Computed values

Formula & Space group & Case & Method & Remark & E$_{vac}$ − E$_{VBM}$ [eV] \\
\hline
monoclinic InMg$_{2}$CuSe$_{4}$ & Cm, #8 & (110) face, terminated by Se over Mg, Se and In, from the bulk band edges & r²SCAN+rVV10 & - & 4.48 \\
brownmillerite GaScSr$_{2}$O$_{5}$ & - & (110) face, terminated by a half-occupied layer of Sc over SrO, from the bulk band edges & r²SCAN & - & 3.68 \\
orthorhombic C$_{2}$H$_{6}$KN$_{4}$O$_{4}$P & Fdd2, #43 & (110) face, terminated by H over O, N, C (out of CH$_{2}$), 2 H (out of CH$_{2}$), H, ON, OH$_{2}$, 2 N and O, from the bulk band edges & HSE06 & - & 7.58 \\
rhombohedral Ca$_{8}$SrSb$_{6}$ & R$\bar{3}$, #148 & (11$\bar{2}$3) face, terminated by 3 Ca over 3 Sb, from the bulk band edges & r²SCAN+rVV10 & - & 3.23 \\
triclinic Pb$_{2}$Se$_{5}$ & P1, #1 & (100) face, terminated by Se over Pb, from the bulk band edges & HSE06 & - & 4.67 \\
trigonal Nd$_{2}$TeS$_{2}$ & P$\bar{3}$m1, #164 & (01$\bar{1}$1) face, terminated by S over Nd, from the bulk band edges & HSE06 & 4f levels left out & 5.68 \\
monoclinic arsenic trioxide & P2$_{1}$, #4 & (10$\bar{5}$) face, terminated by O over AsO$_{2}$, from the bulk band edges & HSE06 & - & 7.01 \\
tetragonal YBiAs$_{2}$O$_{8}$ & I$\bar{4}$m2, #119 & (110) face, terminated by 2 O over BiAs, from the bulk band edges & r²SCAN & - & 7.77 \\
Er$_{3}$CuSiS$_{7}$(11-20) surface & P6$_{3}$ & Er (out of ErS) termination above Er, S (out of ErS) and 2 S, from the bulk band edges & r²SCAN & 4f levels left out & 4.35 \\
Cd2Si2As3P & C2 & (101) surface, ending in As over Cd2Si2AsP, from the bulk band edges & r²SCAN & - & 5.34 \\
sulvanite VCu$_{3}$S$_{4}$ & P$\bar{4}$3m, #215 & (110) face, terminated by a half-occupied layer of Cu over S, from the bulk band edges & HSE06 & - & 5.20 \\
monoclinic H$_{6}$O$_{2}$ZrF$_{6}$ & C2/c, #15 & (11$\bar{2}$) face, terminated by F over F, H and F, from the bulk band edges & r²SCAN+rVV10 & - & 9.70 \\